At the r²SCAN level, a neutral Pd vacancy defect in La3Pd4Ge4 (space group Immm) shows a total magnetic moment difference (cell with one vacancy minus perfect cell) of 0.00 μB.
At the r²SCAN level, calcium scandium oxide(100) (space group Fd-3m) (remark: may be polar) shows an E_surf of 1.77 J m⁻².